At the PBE0-D3(BJ)//ωB97X-D3(BJ) level, the gas-phase ion-pair formation e⁻ + Al(C5Me5)Me2 → Al(C5Me5)Me⁺ + CH3⁻ + e⁻ (remark: not checked against measurements) shows a 0 K thermochemical threshold energy of 7.81 eV.

According to ωB97X-D3(BJ), gaseous TeMeCl⁺ (doublet, cation of: chloro(methyl)tellurium) has a Hirshfeld partial charge on tellurium of 0.76 e, a methyl ligand Hirshfeld charge q(Me) of 0.17 e, a Hirshfeld partial charge on chlorine of 0.07 e, a net Hirshfeld spin population at the Te site of 0.81, an integrated Hirshfeld spin density on the methyl group of 0.05 and a net Hirshfeld spin population at the Cl site of 0.14.

According to HSE06 at r²SCAN's lattice, a H interstitial defect complexed with a H interstitial defect in low quartz (SiO<sub>2</sub>) (charge 0, C2 symmetry, local vibrational mode: the only one, mainly a stretch of H-H) has a mode frequency (harmonic) of 4516 cm^-1.

According to PW6B95-D3(BJ)//ωB97X-D3(BJ), the reactant complex for gas-phase abstraction from Al(CH<sub>3</sub>)<sub>2</sub>Cl by SiCl<sub>3</sub> to give Al(CH<sub>3</sub>)<sub>2</sub> and SiCl<sub>4</sub> (doublet spin state) (remark: not checked against measurements) has a H(298 K) − ΣH(free reactants, 298 K) of -37.0 kJ mol⁻¹.

According to r²SCAN-D4/SMD//B3LYP-D4, the aqueous cleavage of the Hf-O bond of Hf(OH)3-OHf(OH)3 (a cluster model of HfO2) by H2O2 (keeping its O-O bond) (3 further explicit waters, etchant at 1 mol/L, a path on which the metal first binds the new group) (remark: this method missed its lab check; includes the metal's uptake of water; the metal may hold too few waters; forms with a further bridge, which can be much lower, were left out) has a relative Gibbs energy of the pre-reactive complex (25 °C, separated reactants as zero) of -60.5 kJ mol⁻¹, a G(TS1) − G(separated reactants) for Hf–O formation at 25 °C of -43.7 kJ mol⁻¹, a G(first intermediate) − G(separated reactants) at 25 °C (intermediate with the bond intact and a new non-water group on the metal) of -76.0 kJ mol⁻¹, a ΔG(separated reactants → TS2) at 25 °C (H transfer) of -78.6 kJ mol⁻¹, a Gibbs free energy of the second intermediate (bond intact, new non-water ligand on the metal) relative to the separated reactants at 25 °C of -89.7 kJ mol⁻¹ and a ΔG(separated reactants → TS3, 25 °C) for Hf–O formation coupled with 2 H transfers of -77.2 kJ mol⁻¹.

At the r²SCAN+rVV10 level, a Ge atom (bonded to 3 Cu of the surface) of reacted GeI4 (split into GeI (on Cu) and 3 × I (on Cu)) on Cu(111) (clean surface) (θ = 1.14 nm⁻²) (remark: other products may be lower) shows a distance from Ge to the nearest surface Cu atom of 2.37 Å, a Ge-Cu bond length to surface (max) of 2.68 Å and a z coordinate relative to the highest non-hydrogen atom of the slab without adsorbate of 1.9 Å.

At the ωB97X-D3(BJ) level, the reactant-side complex (gas-phase ligand exchange, AlCl3 + Al(C2H5)3 → Al(C2H5)Cl2 + Al(C2H5)2Cl) (in the singlet electronic state) shows a r(Al–Cl) of the scissile bond of 2.15 Å, an Al-Cl Mayer bond order (bond broken by the reaction) of 0.98, a r(Al–C) of the scissile bond of 1.99 Å, an Al-C Mayer bond order (bond broken by the reaction) of 0.91, an Al–C distance (bond formed in the reaction) of 2.91 Å and a Mayer bond index of the Al-C bond that the reaction creates of 0.06.

According to HSE06 on r²SCAN+rVV10 geometries, tetragonal (P42/nmc) Hf0.5Zr0.5O2 with Y on 6.25% of the cation sites, Ce on 3.12% of the cation sites and compensating vacancies on 1.56% of the O sites (stress-free, one quasi-random Zr15Hf14Y2CeO63 cell) (remark: not checked against measurements) has a highest occupied level relative to that of the polar Pca2_1 phase, aligned at the anions of -0.09 eV and a conduction-band offset relative to the polar Pca21 phase (anion-aligned) of 0.32 eV.

According to transition-state theory on rev-vdW-DF2//r²SCAN+rVV10, (benzene)(1,3-cyclohexadiene)ruthenium adsorbed on bare Mo(110) slab (1.12 nm² supercell, gas pressure 10 Pa) (remark: this method missed its lab check on desorption; crowded by its periodic images; the adsorbed molecule has a nearly broken bond) has a log₁₀ of the equilibrium fractional surface coverage of the undissociated molecule at 250 °C, reactions excluded of 0.0.

According to scalar-relativistic ωB97M-V, a pair of neutral Ni and Bi atoms in vacuum (lowest electronic state found, relative to the separated-atom limit) (remark: not checked against measurements; lacks spin-orbit coupling, which matters here) has a pair potential V(r) at r = 1 Å of 197.3 eV, a pair potential V(r) at r = 1.1 Å of 124.1 eV, a pair potential V(r) at r = 1.2 Å of 78.25 eV, a pair potential V(r) at r = 1.3 Å of 49.73 eV, a pair potential V(r) at r = 1.4 Å of 31.45 eV and a pair potential V(r) at r = 1.5 Å of 19.76 eV.

At the r²SCAN+rVV10 level, Ge/Ir(111) (single adatom) (remark: not checked against measurements) shows an atomic adsorption energy with respect to the isolated atom (negative means binding) of -5.369 eV.

According to LAK on r²SCAN geometries, an O atom (bonded to 2 In, 1 Ga and 1 Zn; 3.96 Å from the defect) at interstitial H (charge -1; as H on metal; nearest metals In at 1.9 Å, In at 1.9 Å, Zn at 2.7 Å, In at 3.2 Å and In at 3.3 Å) in amorphous In-Ga-Zn oxide (In:Ga:Zn = 3:2:1) (remark: such values missed their lab check; a learned potential made the glass; usually not the lowest form at this charge; the sign means little, as η is near 1) has a ¹⁷O quadrupole coupling constant (C_Q) of 2.06 MHz.